Computed values

A 2D sheet of germanium monoxide in Pmn2₁ (1 layer) was studied in r²SCAN+rVV10, where its electron affinity χ equals 2.9 eV. Within HISS, the (100) surface of Pb3Sn2SeTe4 in Imm2 (8.9 Å film) is found to have an electron affinity χ of 3.8 eV. The (010) surface of Cd3S2Te in Imm2 (6.4 Å film) was studied in GGA-PBEsol, where its electron affinity χ equals 4.0 eV. the yttrium(III) selenide(101̄1) surface in R3̄c (5.9 Å film) was studied in r²SCAN, where its electron affinity χ equals 3.6 eV. the YTlSSe(112̄0) surface in P6₃mc (8.0 Å film) was studied in r²SCAN, where its electron affinity χ equals 2.5 eV. the Rb₂PdH₂(0 0 1) surface in I4/mmm (19.0 Å film) was studied in r²SCAN, where its electron affinity χ equals 0.5 eV. the RbCl₃(1 0 0) surface in P1̄ (5.5 Å film) was studied in HSE12s, where its electron affinity χ equals 4.0 eV. the In₃As₂Sb(1 1 0) surface in Cmc2₁ (8.6 Å film) was studied in GGA-PBEsol, where its electron affinity χ equals 3.9 eV. Within HSE, the BeHgS₂(1 0 0) surface in Pna2₁ (9.6 Å film) is found to have an electron affinity χ of 3.8 eV. the SrTe₂(1 0 0) surface in I4/mcm (13.8 Å film) was studied in GGA-PBEsol, where its electron affinity χ equals 3.7 eV. Within GGA-PBEsol, the Cs₅F₄Cl(1 0 0) surface in C2/m (12.5 Å film) is found to have an electron affinity χ of 0.7 eV. The (010) surface of HgGeSe in P21/m (9.9 Å film) was studied in TASK, where its electron affinity χ equals 3.5 eV. the CaAgSb(0 1 0) surface in Pnma (4.6 Å film) was studied in GGA-PBEsol, where its electron affinity χ equals 3.5 eV. the Na₂HgF₄(0 1 0) surface in C2/m (8.5 Å film) was studied in GGA-PBEsol, where its electron affinity χ equals 3.9 eV. the ScBi₃S₆(0 0 1) surface in P2₁/m (11.0 Å film) was studied in HSEsol+SOC, where its electron affinity χ equals 3.8 eV. Within r²SCAN, the sodium peroxide(1 0 0) surface in Immm (12.5 Å film) is found to have an electron affinity χ of 1.2 eV.